Calculated properties

Crystal; Case; Functional; Remark; Result
Ca/Si co-substituted wurtzite AlN with cation-site fractions of 16.7% Ca and 16.7% Si; (0001) film under +1% biaxial strain, one quasirandom Al₃₂Ca₈Si₈N₄₈ supercell, lowest of the unconstrained polarization-reversal paths found, 48 f.u. reversed; HSE06 on r2SCAN+rVV10 geometries; -; theoretical energy band gap (at the transition state) 3.69 eV
layered hexagonal (held flat) AlN with Zn on 16.7% of the cation sites and Si on 16.7% of the cation sites; clamped to the wurtzite phase's (0001) plane at 0% biaxial strain, one quasi-random Al32Zn8Si8N48 cell; GGA-PBEsol; the same calculation in HSE06 missed its lab check; theoretical energy band gap (counting any defect levels) 2.44 eV
polar orthorhombic (Pca21) ZrO2 with Er on 6.25% of the cation sites and compensating vacancies on 1.56% of the O sites; (111) film at 0% biaxial strain, one quasi-random Zr30Er2O63 cell, uniform polarization reversal with oxygen crossing the cation planes, through Pbcm; HSE06 on r2SCAN+rVV10 geometries; 4f levels left out; theoretical energy band gap (at the transition state) 4.68 eV
tantalum- and lithium-doped TiO₂ anatase (3 Ta and 1 Li in place of titanium in 16 formula units); lowest-energy atomic arrangement found, Pmm2 after optimization at zero stress; DD-PBE0 on r2SCAN+rVV10 geometries; not checked against measurements; theoretical energy band gap 3.60 eV
tetragonal (P42/nmc) ZrO2 with Mg on 6.25% of the cation sites and Mo on 6.25% of the cation sites; stress-free, one quasi-random Zr28Mg2Mo2O64 cell; HSE06 on r2SCAN+rVV10 geometries; not checked against measurements; theoretical energy band gap (counting any defect levels) 3.55 eV
polar orthorhombic (Pca21) Hf0.75Zr0.25O2 with Ba on 6.25% of the cation sites and compensating vacancies on 3.12% of the O sites; stress-free, one quasi-random Hf23Zr7Ba2O62 cell; HSE; not checked against measurements; theoretical energy band gap (counting any defect levels) 5.33 eV
Ba/Ta co-substituted ZrO₂ (monoclinic, P21/c) with cation fractions of 6.25% and 12.5%, respectively; 0 GPa, Zr₂₆Ta₄Ba₂O₆₄ quasirandom supercell, single configuration; HSE; "not checked against measurements; the monoclinic phase is strongly distorted"; theoretical energy band gap (counting any defect levels) 4.99 eV
antipolar orthorhombic (Pbca) HfO₂ doped with 6.25 cat.% Sc, charge-compensated by oxygen vacancies on 1.56% of the O sites; +3% biaxial strain relative to the polar phase's (001) plane, lowest-energy orientation for this phase, one Hf₃₀Sc₂O₆₃ SQS cell; DFT-LDA; not checked against measurements; theoretical energy band gap (counting any defect levels) 3.52 eV
antipolar orthorhombic (Pbca) HfO₂ doped with 6.25 cat.% Sn; -2% biaxial strain relative to the polar phase's (001) plane, lowest-energy orientation for this phase, one Hf₃₀Sn₂O₆₄ SQS cell; HSE06 on r2SCAN+rVV10 geometries; not checked against measurements; theoretical energy band gap (counting any defect levels) 5.65 eV
non-polar orthorhombic (Pbcn) Hf0.75Zr0.25O2 with Mg on 3.12% of the cation sites and compensating vacancies on 1.56% of the O sites; stress-free, one quasi-random Hf23Zr8MgO63 cell; HSE06 on r2SCAN+rVV10 geometries; not checked against measurements; theoretical energy band gap (counting any defect levels) 5.52 eV
polar o-ZrO₂ co-doped on the cation sublattice with Sc (6.25%) and V (6.25%); 0 GPa, Zr₂₈Sc₂V₂O₆₄ quasirandom supercell, single configuration; HSE06 on r2SCAN+rVV10 geometries; not checked against measurements; theoretical energy band gap (counting any defect levels) 3.38 eV
Li/Si co-substituted wurtzite GaN with cation-site fractions of 4.17% Li and 8.33% Si; 0 GPa, Ga₄₂Si₄Li₂N₄₈ quasirandom supercell, single configuration; HSE06 on r2SCAN+rVV10 geometries; this method missed its lab check; theoretical energy band gap (counting any defect levels) 2.87 eV
antiparallel bilayer of GaSe-type AlS on GaS in AbbA CbbC stacking; stacking written from the bottom layer up, anion sites capitalized, lattice mismatch fully accommodated by strain; optB86b-vdW; not checked against measurements; theoretical energy band gap 1.83 eV
Hf₀.₅Zr₀.₅O₂ in the tetragonal P42/nmc structure with Ho replacing 6.25% of the cations, charge-balanced by vacancies on 1.56% of the O sites; 0 GPa, Hf₁₅Zr₁₅Ho₂O₆₃ quasirandom supercell, single configuration; HSE06 on r2SCAN+rVV10 geometries; "not checked against measurements; 4f levels left out"; theoretical energy band gap (counting any defect levels) 5.80 eV
polar orthorhombic (Pca21) Hf0.5Zr0.5O2 with Mg on 6.25% of the cation sites and Nb on 12.5% of the cation sites; stress-free, one quasi-random Hf13Zr13Nb4Mg2O64 cell; HSE; not checked against measurements; theoretical energy band gap (counting any defect levels) 4.57 eV
NaCl-type AlN with 12.5% In and 12.5% Gd substitution on the cation sublattice; 0 GPa, Al₃₆In₆Gd₆N₄₈ quasirandom supercell, single configuration; HSE06 on r2SCAN+rVV10 geometries; "this method missed its lab check; 4f levels left out"; theoretical energy band gap (counting any defect levels) 3.61 eV
layered hexagonal (held flat) AlN with B on 4.17% of the cation sites and Gd on 4.17% of the cation sites; stress-free, one quasi-random Al44B2Gd2N48 cell; DFT-LDA; "the same calculation in HSE06 missed its lab check; 4f levels left out"; theoretical energy band gap (counting any defect levels) 2.86 eV
monolayer Al₂S₂Se in the α-In₂Se₃ structure with atomic sequence S–Al–S–Al–Se from bottom to top; polar form = fourfold metal below, reversed form = fourfold metal above, evaluated at the polar form's lattice; HSE06 on r2SCAN+rVV10 geometries; not checked against measurements; theoretical energy band gap 3.28 eV
NaCl-type AlN with 8.33% Sr and 8.33% Zr substitution on the cation sublattice; 0 GPa, Al₄₀Sr₄Zr₄N₄₈ quasirandom supercell, single configuration; HSE06 on r2SCAN+rVV10 geometries; this method missed its lab check; theoretical energy band gap (counting any defect levels) 3.22 eV
anatase TiO2 with 1 Zn for Ti and 2 F for O in 16 formula units; lowest arrangement found, stress-free, space group P-4m2; HSE06 on r2SCAN+rVV10 geometries; not checked against measurements; theoretical energy band gap 3.64 eV
polar orthorhombic Hf₀.₅Zr₀.₅O₂ (space group 29) with cation-site Sr at 3.12% and compensating O vacancies on 1.56% of the O sublattice; (001) film under -1% biaxial strain, one quasirandom Zr₁₆Hf₁₅SrO₆₃ supercell, lowest of the unconstrained polarization-reversal paths found, 32 f.u. reversed; HSE06 on r2SCAN+rVV10 geometries; -; theoretical energy band gap (at the transition state) 5.31 eV
polar orthorhombic (Pca21) Hf0.75Zr0.25O2 with Ti on 6.25% of the cation sites; stress-free, one quasi-random Hf23Zr7Ti2O64 cell; HSE06 on r2SCAN+rVV10 geometries; not checked against measurements; theoretical energy band gap (counting any defect levels) 4.66 eV
monolayer GaS on a polar monolayer of CuGaP2Se6; √3×√3 on 1×1 cells, rotated by 30°, the polar layer strained to fit, the polar layer's dipole away from GaS, which lies on its side without the Cu; optB86b-vdW; "not checked against measurements; the polarity is only the starting one, as the polar layer doesn't keep both"; theoretical energy band gap 0.56 eV
polar orthorhombic HfO₂ (space group 29) with cation-site Ba at 6.25% and compensating O vacancies on 3.12% of the O sublattice; (111) film under +2% biaxial strain, one quasirandom Hf₃₀Ba₂O₆₂ supercell, lowest of the unconstrained polarization-reversal paths found, 32 f.u. reversed; HSE06 on r2SCAN+rVV10 geometries; -; theoretical energy band gap (at the transition state) 5.51 eV
antipolar orthorhombic (Pbca) ZrO2 with La on 9.38% of the cation sites and V on 9.38% of the cation sites; stress-free, one quasi-random Zr26La3V3O64 cell; GGA-PBEsol; not checked against measurements; theoretical energy band gap (counting any defect levels) 1.47 eV
antipolar orthorhombic (Pbca) Hf₀.₅Zr₀.₅O₂ doped with 6.25 cat.% Er, charge-compensated by oxygen vacancies on 1.56% of the O sites; +2% biaxial strain relative to the polar phase's (111) plane, lowest-energy orientation for this phase, one Hf₁₅Zr₁₅Er₂O₆₃ SQS cell; HSE06 on r2SCAN+rVV10 geometries; "not checked against measurements; 4f levels left out"; theoretical energy band gap (counting any defect levels) 5.16 eV
polar orthorhombic Hf₀.₅Zr₀.₅O₂ (space group 29) with cation-site Sr at 6.25% and compensating O vacancies on 3.12% of the O sublattice; (001) film, biaxial strain ε = -2%, one quasi-random cation arrangement in a Hf₁₅Zr₁₅Sr₂O₆₂ cell; HSE06 on r2SCAN+rVV10 geometries; not checked against measurements; theoretical energy band gap (counting any defect levels) 5.22 eV
ML GaSe/ML In₂Te₃ vdW heterostructure (In₂Te₃ in the polar α-In₂Se₃ phase); GaSe (2×2) rotated 30° on the six-coordinate face of the polar monolayer (√3×√3), the latter strained to match and polarized away from the interface; optB86b-vdW; not checked against measurements; theoretical energy band gap 0.68 eV
polar o-ZrO₂ co-doped on the cation sublattice with Sr (3.12%) and Nb (6.25%); 0 GPa, Zr₂₉Nb₂SrO₆₄ quasirandom supercell, single configuration; HSE; not checked against measurements; theoretical energy band gap (counting any defect levels) 4.74 eV
polar orthorhombic Hf₀.₅Zr₀.₅O₂ (space group 29) with cation-site Be at 3.12% and compensating O vacancies on 1.56% of the O sublattice; Zr₁₆Hf₁₅BeO₆₃ SQS (one configuration), (111) film strained biaxially by +2%, collective polarization reversal, o-t-o path; HSE06 on r2SCAN+rVV10 geometries; -; theoretical energy band gap (at the transition state) 5.60 eV
perovskite NaTaO3; (110) film at +2% biaxial strain, space group Pna21; r2SCAN+rVV10; not checked against measurements; theoretical energy band gap 3.15 eV
wurtzite GaN with Be on 12.5% of the cation sites and Ge on 12.5% of the cation sites; stress-free, one quasi-random Ga36Be6Ge6N48 cell; HSE; this method missed its lab check; theoretical energy band gap (counting any defect levels) 2.92 eV